Simulation summary

Compound  Case  Functional  Remark  Binding energy (positive if bound) relative to interstitial F 4.9 Å into the amorphous Al2O3 (Fermi level at the VBM of In0.5Ga0.5As) [eV]  Binding energy (positive if bound) relative to interstitial F 4.9 Å into the amorphous Al2O3 (Fermi level at mid-gap of In0.5Ga0.5As) [eV]  Binding energy (positive if bound) relative to interstitial F 4.9 Å into the amorphous Al2O3 (Fermi level at the CBM of In0.5Ga0.5As) [eV]
oxygen vacancy with F added, close to the interface between Al2O3 and As-terminated In0.5Ga0.5As(001)  1.8 Å inside the amorphous Al2O3 layer from interface 1, the top As-terminated (001) In0.5Ga0.5As face  HSE06 hybrid DFT  one site in one model; not checked against measurements  2.18  1.66  1.19